Calculated properties

## a-SiO2 with a surface OH coverage of 4.1 per nm², reaction O-[C3H9Si]* + Ru(EtCp)2 → O-Ru(EtCp)* + [C3H9Si]EtCp (Ru(EtCp)2 = bis(ethylcyclopentadienyl)ruthenium) at a full inhibitor layer of (diethylamino)trimethylsilane (bound by SiMe3(NEt2) + H* → SiC3H9* + C4H11N; 2.8 per nm²), 1.45 nm² cell, gas at 10 Pa
transition-state theory on r2SCAN+rVV10 results
remark: not checked against measurements; a structure isn't fully relaxed; from a constrained structure, not a true saddle; one patch of a glass that a learned potential made; the final products' energy is unknown; the slab has a lower form; with estimated vibrations
log10 of the net rate per site in s⁻¹, ignoring competing reactions (150 °C): -31.2
log10 of the net rate per site in s⁻¹, ignoring competing reactions (250 °C): -25.9
log10 of the net rate per site in s⁻¹, ignoring competing reactions (350 °C): -22.2

## a-Si3N4 slab terminated by NH2 (4.3 nm⁻²) and NH (4.3 nm⁻²), reaction N-H* + Ru(C6H6)(chd) → N-Ru(chd)(C6H6·H)* (Ru(C6H6)(chd) = (benzene)(1,3-cyclohexadiene)ruthenium), 1.16 nm² cell, gas at 10 Pa
transition-state theory on rev-vdW-DF2//r2SCAN+rVV10 results
remark: this method missed its lab check on sticking probabilities; a lower path may exist; its edge-sharing tetrahedra may be unusually reactive; one patch of a glass that a learned potential made; the product can fall back, so it assumes a further step that takes 1 s; the slab has a lower form; with estimated vibrations
log10 of the net rate per site in s⁻¹, ignoring competing reactions (150 °C): -23.8
log10 of the net rate per site in s⁻¹, ignoring competing reactions (250 °C): -22.2
log10 of the net rate per site in s⁻¹, ignoring competing reactions (350 °C): -21.1
log10 of the net rate per site in s⁻¹, ignoring competing reactions (450 °C): -20.3